Computed values

| Crystal | Space group | Case | Method | Remark | Result |
|---|---|---|---|---|---|
| c-Si | - | substitutional tellurium dopant (Te_Si), +1 charge state with 1 unpaired e⁻, excluding scattering by free carriers | PBEsol (partly with r²SCAN force constants) + T-matrix and Boltzmann transport | the same calculation in r2SCAN missed its lab check on dopants that give free carriers; leaves out scattering by the defect's spin or reorientation; rough, as it's largely extrapolated to long waves; from a small supercell, whose images affect the defect strongly; sensitive to a small gap between the defect's levels | phonon thermal conductivity at room temperature and a defect density of 1 × 10²¹ cm⁻³ 18.2 W/mK |
| gas-phase reaction e + SiFBr2 → SiBr2 + F⁺ + 2e | - | - | r²SCAN-D4//ωB97X-D3(BJ) | not checked against measurements | thermochemical threshold at 0 K 22.40 eV |
| amorphous SiO2 with a surface OH density of 4.1 nm⁻² | - | C atom (in a molecule with no bond to the surface; bonded to 3 H and Si; one of 3 alike) of intact adsorbed SiMe3(NEt2), surface concentration Γ = 0.69 nm⁻² | PBEsol ΔSCF on r²SCAN+rVV10 geometries | its lab check passed, but had no case like this; one small patch, and a learned potential made the glass; the surface is metastable, as it has a lower form; at best metastable, as a reacted form is lower | E_B(C 1s) (adsorbate-free surface E_vac = 0, calibrated to one experimental line) 289.57 eV |
| isolated neutral S–Rh diatomic system | - | state: lowest found, energy reference: free atoms | scalar-relativistic LDA | not checked against measurements | pair interaction energy at an interatomic distance of 1.2 Å 32.60 eV; pair interaction energy at an interatomic distance of 1.3 Å 17.85 eV; pair interaction energy at an interatomic distance of 1.4 Å 8.448 eV; pair interaction energy at an interatomic distance of 1.5 Å 2.546 eV; pair interaction energy at an interatomic distance of 1.6 Å -1.094 eV; pair interaction energy at an interatomic distance of 1.8 Å -4.693 eV |
| Al2O3 on the Ga-terminated GaAs(001) surface | - | O atom (bonded to 4 Al at 1.82 to 1.94 Å; 5.8 Å into the amorphous Al2O3 from the interface) in a stack | HSE06 ΔSCF | atoms' shifts narrowly missed their lab check; one small model of the interface | O 1s CLS vs. mean BE inside a-Al2O3 0.64 eV |
| diffusion of the Si self-interstitial along the (211) twin boundary in C11b WSi2 | - | - | PBEsol | not checked against measurements | E_seg relative to the same defect in bulk WSi2 (negative = bound) -4.44 eV |
| gaseous CF3SO3H⁺ | - | doublet, cation of: trifluoromethanesulfonic acid | ωB97X-D3(BJ) | - | Hirshfeld N_α − N_β for each F atom 0.08; C Hirshfeld spin population 0.23; S Hirshfeld spin population 0.17; unpaired spin population on the OH group from Hirshfeld analysis 0.06; lowest Hirshfeld spin population on one O atom that bears no H 0.14; highest Hirshfeld spin population on one O atom that bears no H 0.17 |
| a-InGaZnO4 (low density, 5.24 g/cc) | - | O atom (bonded to 3 In and 1 Zn at 2.02 to 2.22 Å), melt-quench model no. 2, without defects | r2SCAN | such values missed their lab check; a learned potential made the glass | ¹⁷O quadrupolar coupling constant C_Q 1.80 MHz; asymmetry η_Q of the quadrupole coupling tensor 0.23 |
| gaseous tBuCl | - | name: tert-butyl chloride | ωB97M-V without VV10//ωB97X-D3(BJ) | - | μ 2.18 D; mean static electronic polarizability volume α′ 9.95 Å3 |
| pristine GaAs(110) | - | C atom (in C2H6N; bonded to 3 H and N; one of 2 alike) of the adsorbed product of the step SiMe3(NMe2) → SiMe3* + NMe2*, surface concentration Γ = 0.74 nm⁻² | HSE06 ΔSCF on r²SCAN+rVV10 geometries | not checked against measurements; the product may have lower forms | XPS chemical shift of C 1s with respect to C bonded to 3 H and one N in gaseous (dimethylamino)trimethylsilane -1.48 eV |
| polar orthorhombic (Pca21) Hf0.5Zr0.5O2 with Cd on 6.25% of the cation sites and compensating vacancies on 3.12% of the O sites | - | stress-free, one quasi-random Hf15Zr15Cd2O62 cell, lowest unconstrained path found for polarization reversal in 32 formula units | HSE06 on r²SCAN+rVV10 geometries | - | calculated VBM–CBM gap (at the transition state) 4.7 eV |
| Hf(NH2) + Cl⁻ channel of DEA to gaseous HfCl(NH2) | - | - | PBE0-D3(BJ)//ωB97X-D3(BJ) | not checked against measurements; the spin-orbit correction may lower a closed shell slightly too much | thermochemical threshold at 0 K 1.68 eV |
| Al3Sc | Pm-3m | freestanding 1.02-nm-thick (100)-oriented thin film, 5 atomic layers thick, Al-terminated top and bottom, top side covered with 6 ordered N adatoms per nm², current in the [010] direction at 300 K, site-projected within atomic spheres | r2SCAN | - | G_ads/G_total (ballistic, adsorbed N) 7.6 %; fraction of the ballistic conductance carried by layer 1 from the top (Al) 7.3 %; fraction of the ballistic conductance carried by layer 2 from the top (Al/Sc) 37.8 %; fraction of the ballistic conductance carried by layer 3 from the top (Al) 10.1 %; fraction of the ballistic conductance carried by layer 4 from the top (Al/Sc) 27.0 %; fraction of the ballistic conductance carried by layer 5 from the top (Al) 10.2 % |
| OH-terminated amorphous HfO2 (6.7 OH nm⁻²) | - | reaction O-H* + Hf(MeCp)2Me(OMe) → O-Hf(MeCp)2(OMe)* + CH4 (Hf(MeCp)2Me(OMe) = methoxo(methyl)bis(methylcyclopentadienyl)hafnium) at a full inhibitor layer of (dimethylamino)trimethylsilane (bound by SiMe3(NMe2) + H* → SiC3H9* + C2H7N; 2.5 per nm²), 1.19 nm² surface unit cell | optB88-vdW//r²SCAN+rVV10 | not checked against measurements; a surface atom is drawn up, over an unknown barrier; one patch of a glass that a learned potential made | final-state energy with products adsorbed, relative to reactants at infinite separation -0.74 eV; ΔE_rxn (separated reactants → separated products) -0.92 eV |
| wurtzite AlN | - | substitutional magnesium on the aluminum site (Mg_Al), charge 0, spin 1/2, about C3v symmetry, nucleus: Al with 4 N at 1.84 to 1.91 Å, 3.78 Å from the atom with the most spin, mean of 6 alike | HSE06 | the isotropic part lacks core polarization | isotropic hyperfine parameter a for ²⁷Al -1.58 MHz; ²⁷Al dipolar hyperfine coupling b (A_∥ = a_iso + 2b) 0.28 MHz |
| gas-phase reaction SiH3OH → SiHOH + H2 | - | - | r²SCAN+rVV10//PBE0-D3(BJ) | the same calculation in ωB97M-V missed its lab check on main-group barriers | activation enthalpy ΔH‡ at 298 K, one step 250.4 kJ mol⁻¹ |
| Pca2_1 Hf0.5Zr0.5O2 (011) slab in vacuum (8 cation layers) | - | c as the polar axis, Hf layers alternating with Zr layers, each surface carrying 4 adsorbed H2O per 37 Å² | r²SCAN+rVV10 | not checked against measurements | energy of the uncleaved crystal above the bulk monoclinic phase (space group P21/c) 38.7 meV per cation |
| bare Mo(110) | - | ordered monolayer of the phosphonic acid C6H6F9O3P (R-PO(OH)2 → RPO3H* + ½ H2, R = 1H,1H,2H,2H-perfluorohexyl), 2.38 molecules per nm², 1 per cell | rev-vdW-DF2 | this kind of calculation missed its lab check; such tilts were far too large | chain tilt angle from the surface normal 65 ° |
| pristine Cu(111) | - | reaction Hf(NMe2)4 → Hf(NMe2)3* + NMe2* (Hf(NMe2)4 = tetrakis(dimethylamido)hafnium) at a full inhibitor layer of hexafluoroacetylacetone (enol) (bound by Hhfac → C5HO2F6* + ½ H2; 2.7 per nm²), 1.48 nm² surface unit cell | rev-vdW-DF2//r²SCAN+rVV10 | not checked against measurements; from a constrained structure, not a true saddle; the inhibitors move aside, over an unknown barrier | ΔE_TS (vs. separated reactants) 1.64 eV; barrier height measured from the adsorbed state 2.14 eV |
| Co:HfO2 in the antipolar Pbca phase, 9.38 cation% Co, with compensating V_O on 4.69% of O sites | - | zero stress, one Hf29Co3O61 special quasirandom structure (SQS) | r²SCAN+rVV10 | - | ECN(Co) 5.1; d_mean(Co), bond length 2.078 Å; ECN(Hf) 6.6; d_mean(Hf), bond length 2.124 Å; ECN(O) 3.4; d_mean(O), bond length 2.122 Å |
| gaseous pyrazole | - | - | ωB97X-D3(BJ) | - | minimum Hirshfeld charge on a single CH group -0.05 e; highest Hirshfeld charge on any CH group 0.05 e; Hirshfeld partial atomic charge on the nitrogen without a bonded hydrogen neighbour -0.18 e; Hirshfeld group charge of NH 0.14 e |
| aqueous C2H4O7P2⁴⁻ | - | singlet, protonated at alcohol O; ligand, in any protonation state: 1-hydroxyethane-1,1-diphosphonate | B3LYP-D4/C-PCM with no outer waters | - | length of the O–H bond to the most positive H atom 0.977 Å; ZPVE 216.3 kJ mol⁻¹ |
| amorphous Al2O3 with 7.2 OH per nm² | - | MoCl5 adsorbed on a full inhibitor layer of benzenethiol (bound by PhSH + OH* → C6H5S* + H2O; 2.7 per nm²), 1.11 nm² cell, gas at 10 Pa | transition-state theory on rev-vdW-DF2//r²SCAN+rVV10 | not checked against measurements; one patch of a glass that a learned potential made; the slab has a lower form; with estimated vibrations | log10 θ_eq of the intact molecule at 400 °C, neglecting reactions -4.9 |
| Y5Ge3 | P63/mcm | r²SCAN geometry | PBEsol + Boltzmann transport with a constant mean free path | not checked against measurements | transverse orbital magnetoresistance Δρ/ρ at Bλ = 100 T nm (averaged over three axes) 1.9 %; transverse orbital magnetoresistance Δρ/ρ at Bλ = 1000 T nm (averaged over three axes) 38 %; orbital Δρ/ρ (B ∥ I, three-axis average, Bℓ = 100 T nm) 0.74 %; orbital Δρ/ρ (B ∥ I, three-axis average, Bℓ = 1000 T nm) 11 % |